[r2SCAN+SOC] LiMgPdSn-type TiFeCoSn: orbital moments (spins along c, Fe) = 0.034 μB, orbital moments (spins along a, Fe) = 0.039 μB
[r²SCAN] Mg₃RhIr₂Sn₃ (P6̄2m): field gradient Vzz (Ir) = 10.0 ×10²¹ V/m², field gradient's asymmetry (Ir) = 0.00, quadrupole coupling size (Ir) = 198 MHz, highest NQR line (Ir) = 99.1 MHz
[r²SCAN] Ta3P6TeO24 (R3): rms displacement along one axis at 298 K (Ta) = 0.076 Å, rms displacement along one axis at 298 K (P) = 0.085 Å, rms displacement along one axis at 298 K (Te) = 0.085 Å, rms displacement along one axis at 298 K (O) = 0.128 Å
[PBE0] rhombohedral perovskite LaAlO₃, nearest-neighbor Sr(La)–Sr(La) pair (remark: the host may rearrange around Sr_La–Sr_La(+2)): binding energy (positive if they attract) (Sr_La(+1) + Sr_La(+1) → Sr_La–Sr_La(+2)) = 0.23 eV